Simulation summary

Calculations on an unsupported 6-cation-layer (100) slab cleaved from ferroelectric o-ZrO$_{2}$ (Pca21) (polar axis c, 1×2 cell, bare, doped with 2 Sc for Zr and 1 O vacancy per 51 Å² cell, dopants in the outermost cation layer) with r2SCAN+rVV10 (remark: not checked against measurements; the doped film is only metastable) yield an average ECN of Sc of 4.1, a mean distance from Sc to its bonded neighbours of 1.988 Å, a mean Sc Bader charge of 2.04 e, a Sc–Sc nearest-neighbour separation of 3.73 Å, a minimum distance between Sc and the oxygen vacancy of 2.43 Å and an average change in bond vectors far from the dopants of 0.01 Å.